| Crystal | System | Theory | Remark | Quadrupole coupling C_Q of ¹¹⁵In [MHz] | Field-gradient asymmetry η |
|---|---|---|---|---|---|
| amorphous InGaZnO4 | In atom (bonded to 5 O; 3.51 Å from the defect) at interstitial H (charge -1; as H on metal; nearest metals Ga at 1.6 Å, Ga at 2.1 Å, Zn at 3.3 Å, In at 3.3 Å and Ga at 3.3 Å) | r²SCAN | such values missed their lab check, which had only other elements; a learned potential made the glass; usually not the lowest form at this charge | 274 | 0.77 |